Calculated properties

PBEsol on r2SCAN+rVV10 geometries predicts that La in place of Hf paired with a vacancy of O at the 180° domain wall on (100) in polar orthorhombic (Pca21) HfO2 (with the tetragonal pattern kept and the polar layers in register, charge +1, defect at (0.5, 0, 0.5) and (0.25, -0.25, 0.75) of the non-polar parent's cell, 3-fold O site, one defect per 51 Å² of wall, wall moving with oxygen staying in its cation tetrahedron) (remark: not checked against measurements; depends on the cell's width) has a total barrier to moving the same area of domain wall with no defect present of 0.321 eV.

HSE06 on r2SCAN+rVV10 geometries predicts that Y_Hf–V_O pair at the 180° (100) DW in polar o-phase HfO2 (Pca2_1) (with the tetragonal pattern kept and the polar layers in register, charge +1, defect at (0.5, 0, 0.5) and (0.25, -0.25, 0.25) of the non-polar parent's cell, 3-fold O site, one defect per 51 Å² of wall, wall moving with oxygen staying in its cation tetrahedron) (remark: not checked against measurements; depends on the cell's width) has a total barrier to moving the same area of domain wall with no defect present of 0.337 eV.

r2SCAN+rVV10 gives N dopant on the O sublattice at the (100)-plane 180° domain wall in tetragonal PbTiO3 (with a and b clamped to SrTiO3, charge -1, defect at (0.5, 0, 0.5) of the non-polar parent's cell, one defect per 65 Å² of wall, wall moving held flat) (remark: not checked against measurements) a total barrier to moving the same area of domain wall with no defect present of 0.317 eV.

HSE06 on r2SCAN+rVV10 geometries gives H substituting for O at the 180° domain wall on (010) in ferroelectric orthorhombic (Pca2_1) Hf0.5Zr0.5O2 (with the tetragonal pattern reversed and the polar layers in register, which is locally Pbca, cations ordered in planes that alternate along c, charge +1, defect at (0.25, 0.75, 0.25) of the non-polar parent's cell, 3-fold O site, one defect per 53 Å² of wall, wall moving with oxygen crossing the cation plane) (remark: not checked against measurements) a total barrier to moving the same area of domain wall with no defect present of 0.849 eV.

PBEsol on r2SCAN+rVV10 geometries gives La in place of Hf paired with a vacancy of O at the 180° domain wall on (010) in polar orthorhombic (Pca21) Hf0.5Zr0.5O2 (with the tetragonal pattern kept and the polar layers in register, cations ordered in planes that alternate along c, charge +1, defect at (0, 0, 0) and (0.25, -0.25, 0.25) of the non-polar parent's cell, 3-fold O site, one defect per 53 Å² of wall, wall moving with oxygen staying in its cation tetrahedron) (remark: not checked against measurements) a total barrier to moving the same area of domain wall with no defect present of 0.127 eV.

r2SCAN+rVV10 predicts that Al substituting for Hf at the 180° domain wall on (110) in ferroelectric orthorhombic (Pca2_1) Hf0.5Zr0.5O2 (with the tetragonal pattern reversed and the polar layers in register, cations ordered in planes that alternate along c, charge -1, defect at (0, 0, 0) of the non-polar parent's cell, one defect per 74 Å² of wall, wall moving with oxygen crossing the cation plane) (remark: not checked against measurements; depends on the cell's width) has a total barrier to moving the same area of domain wall with no defect present of 0.245 eV.

HSE06 on r2SCAN+rVV10 geometries gives Y substituting for Hf at the 180° domain wall on (010) in ferroelectric orthorhombic (Pca2_1) Hf0.5Zr0.5O2 (with the tetragonal pattern reversed and the polar layers in register, which is locally Pbca, cations ordered in planes that alternate along c, charge -1, defect at (0, 0, 0) of the non-polar parent's cell, one defect per 53 Å² of wall, wall moving with oxygen crossing the cation plane) (remark: not checked against measurements) a total barrier to moving the same area of domain wall with no defect present of 0.849 eV.

r2SCAN on r2SCAN+rVV10 geometries predicts that Al_Hf–V_O pair at the 180° (110) DW in polar o-phase HfO2 (Pca2_1) (with the tetragonal pattern reversed and the polar layers in register, charge +1, defect at (0, 0, 0) and (0.25, -0.25, 0.25) of the non-polar parent's cell, 3-fold O site, one defect per 73 Å² of wall, wall moving with oxygen crossing the cation plane) (remark: not checked against measurements; depends on the cell's width) has a total barrier to moving the same area of domain wall with no defect present of 0.283 eV.